a Pca2_1 Hf<sub>0.5</sub>Zr<sub>0.5</sub>O<sub>2</sub> (010) slab in vacuum (8 cation layers) (polar axis c, Hf and Zr in alternate planes, with 2 × (O replaced by 2 F) on each face per 27 Å² cell) was studied in r2SCAN+rVV10 (remark: not checked against measurements; the k-mesh can miss a band edge), where its mean ionization potential (IP) of the top and bottom surfaces equals 7.71 eV, its EA (average of both surfaces) equals 3.29 eV and its calculated electronic band gap (counting any surface states) equals 4.42 eV.
a freestanding (001)-oriented tetragonal HfO<sub>2</sub> (P42/nmc) thin film with a thickness of 2 cation layers (indexed on a 3.6 × 3.6 × 5.2 Å cell, with 2 H2O taken up on each face per 25 Å² cell) was studied in HSE06 on r2SCAN+rVV10 geometries (remark: not checked against measurements; the film left that phase as it relaxed, and what it became depends on the search; sensitive to the arrangement of H; the k-mesh can miss a band edge), where its mean ionization potential (IP) of the top and bottom surfaces equals 6.38 eV, its EA (average of both surfaces) equals 0.75 eV and its calculated electronic band gap (counting any surface states) equals 5.63 eV.
Within r2SCAN+rVV10, an isolated slab with 6 metal-atom layers built from bulk antipolar Pbca ZrO<sub>2</sub> in the (100) orientation (indexed on a 10.1 × 5.3 × 5.1 Å cell, with 1 H2O taken up on each face per 27 Å² cell) (remark: the same calculation in HSE06 missed its lab check; sensitive to the arrangement of H; the k-mesh can miss a band edge) is found to have an ionization energy from the bulk VBM averaged over both surfaces of 7.03 eV.